Computed values

When BiYTl2S4 (Imma) is calculated with PET-OMAD-S (machine-learned potential), the transverse speed of sound in a polycrystal is 1.711 km/s and the elastic Debye temperature is 196.0 K.
We ran PBEsol on B4NP2As (Pmm2) and found that its transverse speed of sound in a polycrystal is 6.164 km/s and its elastic Debye temperature is 923.7 K.
When HgCa3O (Pm-3m) (on the lattice of Ca3ZnO) is calculated with PBEsol (remark: doubtful), the transverse speed of sound in a polycrystal is 2.623 km/s and the elastic Debye temperature is 311.0 K.
We ran SevenNet-l3i5 (machine-learned potential) on Ba2SiGeTe6 (P-1) (P-1 order with 100% unlike pairs) and found that its transverse speed of sound in a polycrystal is 1.080 km/s and its elastic Debye temperature is 106.1 K.